The point defect Co_Mo in A15 Mo3Al (16.7% Co) was studied in r²SCAN, where its mean density of states in a window of roughly ±0.4 eV centred on E_F equals 0.580 states/eV per atom, its spin polarisation of the electronic states near the Fermi level equals 3.16 %, its total spin moment per cell equals 1.562 Bohr magnetons and its maximum spin magnetic moment on a single atom equals 1.488 Bohr magnetons.

tetragonal Sc5Ir4Ga (110) (No. 123) (9.1 Å film) was studied in LDA, where its computed bandgap energy equals 0.0 eV.

Within MACE-MPA-0 (machine-learned potential), tetragonal CoNi2Al2 (001) (No. 139) (7.2 Å film) is found to have a surface formation energy of 2.9 J/m2.

hexagonal Sr2RuGa3 (10-10) (No. 194) (5.0 Å film) was studied in r²SCAN, where its electron work function equals 2.3 eV.

Ca2Ag3AlSn4 (P-4m2) was studied in optB88-vdW, where its mean density of states in a window of roughly ±0.4 eV centred on E_F equals 0.230 states/eV per atom.

tetragonal NaAlSe2 (110) (No. 122) (9.4 Å film) was studied in HSE, where its ionization potential equals 6.2 eV.

tetragonal Ti2Ni2AlBi (110) (No. 122) (8.3 Å film) was studied in GGA-PBEsol, where its computed bandgap energy equals 0.0 eV.

Within HSE, monoclinic Ta2NbVO10 (No. 6) is found to have an average volume per atom of 17 Å³ per atom.

Within HSE12s, the point defect V_In× (site 1 of 3) in monoclinic ordered In0.6Ga0.4N (No. 8) (30-atom cell) is found to have a total spin moment per cell of 3 Bohr magnetons and a maximum spin magnetic moment on a single atom of 0.602 Bohr magnetons.

Pd substituting for Ir (4-fold site) in Sr2MgIr3Sb4 (C222) (1 in 9) was studied in HSE, where its mean density of states in a window of roughly ±0.4 eV centred on E_F equals 0.343 states/eV per atom.

Within r²SCAN, the point defect Sb_Bi (site 2 of 3) in tetragonal BaSrMg2Bi4 (No. 107) (1 in 20) is found to have a cell parameter a of 4.672 Å, a unit-cell edge length c of 24.50 Å, a mean dopant-site bond length (CN = 4) of 2.912 Å and a change in average atomic volume of -0.229 %.

A sheet of Ge2SSe (P21/c) (1 layer) was studied in rev-vdW-DF2, where its CBM depth below vacuum equals 3.5 eV.

Within GGA-PBEsol, the point defect V_Ni× (site 2 of 2) in tavorite-type LiNiSO4F (32-atom cell) is found to have a total spin moment per cell of 0.000 Bohr magnetons and a maximum spin magnetic moment on a single atom of 1.633 Bohr magnetons.

Zn substituting for Au (next to 2 Ni and 6 Sn) in Ni2Au3CuSn6 (P-31m) (1 in 9) was studied in BEEF-vdW, where its mean density of states in a window of roughly ±0.4 eV centred on E_F equals 0.449 states/eV per atom.

Within GGA-PBEsol, a (110) surface slab of GdAl (about 8 Å thick) is found to have a computed bandgap energy of 0.0 eV.

tetragonal LaPd2Ga2 (No. 129) was studied in r²SCAN, where its mean density of states in a window of roughly ±0.2 eV centred on E_F equals 0.669 states/eV per atom.

Within r²SCAN, cubic YScInAl (No. 216) is found to have a ΔE_f of -0.5 eV atom⁻¹.

Within rVV10, a two-dimensional crystal of trigonal Ca2MnI6 (No. 162) (1 layer) is found to have a magnetic moment of 0.6 μB per atom.

The (11-20) surface of Sc2SbTe (R-3m) (4.1 Å film) was studied in HSE (remark: doubtful: it includes the strain energy of another functional's geometry), where its surface formation energy equals 0.8 J/m2.

orthorhombic GaAl4P2As3 (100) (No. 44) (7.9 Å film) was studied in MS0, where its ionization potential equals 5.6 eV.

Within r²SCAN, tetragonal HfAlC2 (110) (No. 123) (6.8 Å film) is found to have an electron work function of 4.4 eV.

Within r²SCAN+D3(BJ), the point defect Sc_Cu in orthorhombic CuSiO3 (No. 51) (12.5% Sc) (remark: not the ground state) is found to have a total spin moment per cell of 6 Bohr magnetons and a maximum spin magnetic moment on a single atom of 0.706 Bohr magnetons.

Within r²SCAN+rVV10, cubic VMnFeGa (No. 216) (remark: doubtful) is found to have a mean density of states in a window of roughly ±0.2 eV centred on E_F of 0.735 states/eV per atom, a mean Fermi speed of 2.363 10⁵ m/s, a spin polarisation of the electronic states near the Fermi level of -25.39 % and a maximum spin magnetic moment on a single atom of 3.509 Bohr magnetons.

The (101) surface of La2PdGa10 (I4/mmm) (8.6 Å film) was studied in HSE, where its computed bandgap energy equals 0.0 eV.